Computed values

Task: estimate the HSE06 + one-dimensional multiphonon theory result for a Pt interstitial in sapphire (Al2O3) (net spin 0 μB at charge +2 and 1 μB at charge +1) (remark: other routes probably dominate; such values missed their lab check badly, and real capture can be far faster).
Answer: direct nonradiative multiphonon hole capture cross section at T = 450 K, initial charge state +1 1.9e-23 cm² and hole capture coefficient Cp at 300 K by direct multiphonon capture, initial charge state +1 8.5e-18 cm³/s